According to r2SCAN+rVV10, the reaction Si(nBu)(OH)3 → Si(nBu)(OH)2* + OH* (Si(nBu)(OH)3 = butyltrihydroxysilane) on clean Cu(111) surface (0.88 nm² supercell) has a net Bader charge of the reacting Si atom at the TS of 2.56 e and a net Bader charge of the reacting O atom at the TS of -1.26 e.

At the PBE0-D3(BJ)//ωB97X-D3(BJ) level, gaseous Mg(iPr-amd) (name: (N,N'-diisopropylacetamidinato)magnesium) (remark: not checked against measurements) shows a first vertical ionization energy of 5.88 eV, an adiabatic ionization potential of 5.73 eV, an electron affinity at the fixed neutral geometry of 0.29 eV, an adiabatic EA of 0.45 eV and a vertical detachment energy of the anion of 0.56 eV.

At the PBEsol level, the band of the C-H stretch of CH2 bonded to two C (mixed with the antisymmetric C-H stretch of CH2 bonded to C and Si; one mode per cell) at the reacting site after the step Si-H* + Si(nPr)Cl3 → Si-Si(nPr)Cl2* + HCl on H-passivated Si(100)-2×1 surface made up of H–Si–Si–H dimers (cell area 1.2 nm²) (remark: not checked against measurements; the product may have lower forms) shows an integrated IR absorption intensity per cell, polarised along the surface normal of 0.0 km/mol.

According to RPBE-D3//r2SCAN+rVV10, N2H4 adsorbed on β-Si3N4(0001) with 6.0 OH and 6.0 NH per nm² (coverage 0.67 per nm², intact) (remark: not checked against measurements; the surface is metastable, as it has a lower form) has an adsorption energy, defined as E(adsorbate/surface) − E(surface) − E(free adsorbate) of -0.77 eV.

At the r2SCAN + one-dimensional multiphonon theory with HSE06 coupling level, substitutional tantalum on the silicon site in zinc-blende SiGe (F-43m) (ordered compound, not a random alloy, M_tot(q = 0) = 1 μB, M_tot(q = -1) = 2 μB) (remark: other routes probably dominate; such values missed their lab check badly, and real capture can be far faster) shows an electron capture cross section by direct multiphonon emission at 300 K for the defect in charge state 0 of 2.3e-24 cm².

According to r2SCAN-D4//ωB97X-D3(BJ), the gas-phase dissociative electron attachment e⁻ + CF2CFCF2 → C2F3⁻ + CF2 (parent molecule: pentafluoroallyl radical) (remark: not checked against measurements) has a thermochemical threshold at 0 K of 1.43 eV.

At the DD-PBE0 on r2SCAN geometries level, an extra Rb atom in organosilicate glass (SiCOH) with two methyl groups to three Si (charge +1, mean over cells) (remark: not checked against measurements; the glass is a bond-switching model) shows a ΔE‡ for 10 Å migration from the lowest-energy site of 0.85 eV.

At the DD-PBE0 level, O_i defect in amorphous In-Ga-Zn oxide, cation ratio In:Ga:Zn = 1:3:6 (at a site where it rests at charge 0 as a peroxide ion, with O bonded to Ga at 1.94 Å, Ga at 1.97 Å, Zn at 2.35 Å, and O bonded to Zn at 2.06 Å, Zn at 2.32 Å, Zn at 2.49 Å) (remark: a learned potential made the glass; not checked against measurements, and a related check on crystals missed; a single hole may be bound too weakly; one site in one model; a lower form of another sort isn't counted) shows an effective U of the defect of -0.85 eV.